DFT results

We ran HSE06@PBE on KLiTa<sub>2</sub>O<sub>6</sub> in Cmmm and found that its calculated band gap is 4.01 eV.

When LiAgF<sub>4</sub> in P2<sub>1</sub>/c is calculated with PBE+D3(BJ), the calculated band gap is 1.63 eV.

We ran DFT (PBE) on Ca<sub>2</sub>WMoO<sub>8</sub> in C2 (+1% isotropic strain within the (010) plane) and found that its calculated band gap is 3.25 eV.

When Na<sub>2</sub>O in Pnma is calculated with HSE06@PBE, the calculated band gap is 3.29 eV.

We ran revPBE on HfGeSi4N8 in F-43m and found that its calculated band gap is 3.09 eV.

We ran r2SCAN+rVV10 on NbW<sub>3</sub>S<sub>2</sub>Se<sub>6</sub> in Pm and found that its calculated band gap is 0.00 eV.

When BaPbHfZrO<sub>6</sub> in Pmmm (+3% isotropic strain within the (001) plane) is calculated with HSE06@PBE, the calculated band gap is 4.66 eV.

We ran DFT (PBE) on a sheet of GaSbSTe2 and found that its calculated band gap is 0.00 eV.